Within harmonic transition-state theory on RPBE//rev-vdW-DF2, CHCHCHCCH* → CHCHCH* + CHC* on Al-terminated NiAl(100) is found to have a base-10 logarithm of the forward reaction rate constant in s⁻¹ at 200 °C of -4.0, a base-10 logarithm of the forward reaction rate constant in s⁻¹ at 300 °C of -1.0, a base-10 logarithm of the forward reaction rate constant in s⁻¹ at 400 °C of 1.1 and a log10 k_b (s⁻¹ per site, unit coverages) at 300 °C of -1.4.